DFT results

| crystal | case | functional | remark | result |
|---|---|---|---|---|
| transition state for O penetration into the Ti(0001) surface | 1.9 O atoms per nm², between the lowest-energy surface and subsurface (depth ≤ 2.15 Å) sites | rev-vdW-DF2 | magnetic, but relaxed without spin | frozen-host vibration frequency of the oxygen atom for the softer of its two modes transverse to the path 298 cm-1; wavenumber ν̃ of the higher of two localised O modes across the path in a static lattice 558 cm-1 |
| transition state of oxygen in-diffusion at the silicon-terminated IrSi(011) surface | axes b < a < c, the most weakly bound atom of an adsorbed layer of 5.1 O atoms/nm² (4 per cell), with the others left on the surface, between its most stable site on the surface and that up to 2.15 Å deep | rev-vdW-DF2 | the layer reconstructs the surface, and other reconstructions may be lower; a whole plane shifted sideways, so it may depend on the slab's size; rough, as the saddle is mainly a motion of other atoms; the saddle leads to a state with another adatom moved | frozen-host vibration frequency of the oxygen atom for the softer of its two modes transverse to the path 367 cm-1; wavenumber ν̃ of the higher of two localised O modes across the path in a static lattice 381 cm-1 |
| one additional O atom incorporated in an amorphous Ta50N32O18 matrix | single-cell value, site of lowest energy, neighbors Ta (2.10 Å), Ta (2.12 Å), Ta (2.16 Å), Ta (2.18 Å) | r2SCAN meta-GGA | a most stable site has a host atom moved to another place, and a lower one may have been missed; a learned potential made the glass | O vibrational frequency (frozen host, lowest of three modes) 441 cm-1; rigid-host ν_vib(O) for the middle of the three modes 500 cm-1; vibrational frequency ν_max of O (highest of 3 modes, fixed host) 528 cm-1 |
| O adatoms on the stepped Ir(211) surface | 4 O* per cell, areal density 5.5 nm⁻², weakest-binding O at its minimum-energy site, other O* staying adsorbed | rev-vdW-DF2 | - | O vibrational frequency (lowest of three modes, frozen lattice) 139 cm-1; middle of three vibrational eigenfrequencies with only the O atom free to move 482 cm-1; vibrational wavenumber of O in the frozen host (highest of its three modes) 601 cm-1 |
| interstitial O beneath the Si-terminated (011) surface of MnP-type RhSi | in the b < a < c setting, the most weakly bound of 8 O adatoms per cell (10.1 nm⁻²), in its most stable site 2.15 to 4.3 Å beneath the surface, the others remaining adsorbed | rev-vdW-DF2 | the layer reconstructs the surface, and other reconstructions may be lower; a whole plane shifted sideways, so it may depend on the slab's size | O vibrational frequency (lowest of three modes, frozen lattice) 254 cm-1; middle of three vibrational eigenfrequencies with only the O atom free to move 558 cm-1; vibrational wavenumber of O in the frozen host (highest of its three modes) 576 cm-1 |